{"compound": "OSG (SiCOH) with a Si-CH2-Si to Si-O-Si ratio of 1:3 (Si32C16O48H32 cell)", "system": "one NO molecule", "method": "r2SCAN+rVV10", "remark": "not checked against measurements; the glass is a bond-switching model; the search can miss sites where the gas takes an electron or reacts", "median permeation activation energy E_P (5 cells, maximum along the most favorable pathway through the glass, measured from the free gas) [eV]": 0.31, "activation energy for permeation with ZPE correction (peak of the most favourable route through the glass, measured from the free gas, median across 5 cells) [eV]": 0.36}
{"compound": "the gas-phase reaction TiCp(OMe)3 + HF → TiF(OMe)3 + CpH", "method": "transition-state theory on r2SCAN-D4//PBE0-D3(BJ)", "remark": "not checked against measurements; the barrier from the reactants' complex may be much higher", "log10 of the rate per molecule in s⁻¹ at a co-reactant partial pressure of 100 Pa and 200 °C": -0.3, "log10 of the rate per molecule in s⁻¹ at a co-reactant partial pressure of 100 Pa and 300 °C": 0.2, "log10 of the rate per molecule in s⁻¹ at a co-reactant partial pressure of 100 Pa and 400 °C": 0.6}
{"compound": "MoP", "space_group": "P-6m2, hexagonal", "system": "free-standing (10-10) nanofilm (thickness 0.84 nm), 6-atomic-layer slab with inequivalent surfaces, ordered F overlayer adsorbed on the P-terminated top at a coverage of 9.7 atoms nm⁻², current in the [1-210] direction at 300 K", "method": "DFT-r2SCAN", "remark": "not checked against measurements", "G_ball/W (ΔE_F = -0.2 eV) [G₀/nm]": 6.39, "G_ball/W (ΔE_F = -0.1 eV) [G₀/nm]": 6.60, "G_ball/W (ΔE_F = +0.1 eV) [G₀/nm]": 7.65, "G_ball/W (ΔE_F = +0.2 eV) [G₀/nm]": 6.78}
{"compound": "cyclo[CCHCHCHCH] bound to the Si termination of MnP-type RhSi(011) (indexed with b < a < c)", "method": "optB88-vdW//rev-vdW-DF2", "remark": "the same calculation in rev-vdW-DF2 missed its lab check", "formation energy w.r.t. CH4(g) + H2(g) [eV]": 5.54}